* V on Ru's site in amorphous Ru72B28, mean over sites: RPBE on r²SCAN geometries (remark: the same calculation in r2SCAN missed its lab check; a learned potential made the glass; sites were chosen for an easy hop of the host's atom) excess activation energy of vacancy-mediated hopping over Ru's own (hop barrier difference less vacancy binding) -0.11 eV
* SiH2I2 adsorbed on Si-terminated PtSi(011) (axes b < a < c) precovered with 3.8 CH3 per nm², 1.58 nm² cell: RPBE//rev-vdW-DF2 (remark: the same calculation in rev-vdW-DF2 missed its lab check on clean surfaces) adsorption energy ΔE_ads (exothermic negative) 0.35 eV
* polar Pca2₁ Hf₀.₅Zr₀.₅O₂ containing Mg on 3.12% of cation sites together with compensating O-site vacancies on 1.56% of O sites, (001) film at +3% biaxial strain, one quasi-random Zr16Hf15MgO63 cell, uniform polarization reversal with oxygen crossing the cation planes, through Pbcm: LDA (remark: not checked against measurements) transition-state energy for polarization switching, relative to the initial polar state 139.0 meV per formula unit, energy difference between the reversed and initial states at fixed dopant positions 0.4 meV per formula unit, spontaneous polarization Ps (half the switched charge along c) 68.8 μC/cm²
* amorphous In-Zn oxide (In:Zn = 1:3), O atom (bonded to 3 In and 1 Zn; 3.65 Å from the defect) at an O vacancy holding one H (charge +1; as H on metal; the missing O was bonded to 1 In and 3 Zn; nearest metals In at 1.8 Å, Zn at 2.1 Å, Zn at 2.2 Å, Zn at 2.2 Å and In at 3.3 Å): LAK on r²SCAN geometries (remark: such values missed their lab check; a learned potential made the glass) C_Q(¹⁷O) -2.11 MHz
* amorphous SiO₂ presenting 1.4 free OH per nm², reaction Si* + 4 HCOOH(g) → Si vacancy holding 4 H + Si(HCOO)4(g) at a top Si atom (originally bonded to 4 O), 1.45 nm² cell: HSE06-D3(BJ)//r²SCAN+rVV10 (remark: r2SCAN+rVV10 missed its lab check on which materials etch; a state may be metastable; another Si also takes a fifth neighbour, which the equation doesn't show; one patch of a glass that a learned potential made; the site is in a strained three-membered ring; the surface is metastable, as it has a lower form) overall reaction energy per removed atom -1.42 eV
* rutile germanium dioxide, vanadium interstitial defect, in the lowest form on its migration path: PBEsol (remark: the supercell may bias an open shell's anisotropy; not checked against measurements) lowest principal value of the elastic dipole tensor for q = +3, EF = E_VBM (positive = expansive) 14.7 eV, intermediate principal component of the defect elastic dipole in charge state +3, Fermi energy at the valence-band maximum, positive for a defect that expands the host 22.1 eV, largest principal value of the elastic dipole tensor in charge state +3 with the Fermi level at the VBM (positive for lattice expansion) 37.0 eV
* Co(acac)2 adsorbed on Si-terminated CoSi2(111) precovered with 4.0 CH3 per nm², 1.49 nm² cell, acac: acetylacetonate: RPBE//rev-vdW-DF2 (remark: the same calculation in rev-vdW-DF2 missed its lab check on clean surfaces; the surface itself rearranges; it binds differently on the clean surface) ΔE_ads relative to the clean surface (positive = weaker adsorption) 0.90 eV
* elementary step CCCHCHCC* + * → CCHCHCC* + C* on Rh(100): r²SCAN+rVV10//rev-vdW-DF2 (remark: not checked against measurements) ΔE_rxn (species adsorbed separately) -0.11 eV
* single Ta atom on suspended pristine single-layer h-BN, 2% biaxial tension applied: r²SCAN+rVV10 (remark: not checked against measurements; assumes that the spin changes freely) Eb for penetration through the sheet, from the landing site 3.66 eV
* hexagonal La2O3 (space group P-3m1), Al on La's site next to Ge on La's site, in its lowest form at each charge: HSE06 (remark: its two charges lie on unlike sites or axes; not checked against measurements) (−/3−) transition level above the valence band 4.47 eV
* aqueous cleavage of the Hf-O bond in Hf(OH)₃-OTi(OH)₃ (cluster model of doped or mixed HfO₂) by H₂O₂ with its O-O bond intact, 3 further explicit waters, etchant at 1 mol/L, a path on which the metal first binds the new group: ωB97M-V/SMD//B3LYP-D4 (remark: this method missed its lab check; the metal has fewer neighbors than in many solids, so may react far more easily than its film; the metal may hold too few waters; ωB97M-V's barriers on metals are below measured ones; forms with a further bridge, which can be much lower, were left out) ΔG‡ at 25 °C (maximum rise in G from the reactants or any prior minimum) 57.7 kJ/mol, log10 of the reaction rate per bond in 1/s from the Eyring equation at 25 °C with 1 M etchant 2.7
* clean Ge(100)-p(2×2) buckled-dimer surface after addition of 12.5 Cl atoms per nm², recoil ejection of Cl from the surface, kick along the outward normal to the Cl atom, which has 1 Cl-Ge bond to the surface and is outermost, 1.28 nm² cell at 0 K, one trajectory after a recoil of 4.793 eV: r²SCAN molecular dynamics change in potential energy ΔU at t = 10.25 fs 0.64 eV, change in potential energy ΔU at t = 22.34 fs 1.64 eV, change in potential energy ΔU at t = 36.59 fs 2.43 eV, change in potential energy ΔU at t = 53.71 fs 2.99 eV, change in potential energy ΔU at t = 73.73 fs 3.37 eV, change in potential energy ΔU at t = 100.05 fs 3.62 eV